First-principles data

crystal & system & functional & remark & shift of the metal/oxide barrier for electrons (positive toward higher effective work function) [eV] \\
\hline
interstitial F in a stack of a-SiO₂ between W(110) electrodes, O-enriched by 1.8 per nm² & separation of 1.6 Å from the electrode's top atomic plane facing interface 1, areal concentration 8.8×10¹³ cm⁻² & r2SCAN meta-GGA & one site in one model; only its sign was checked against measurements & 0.06 \\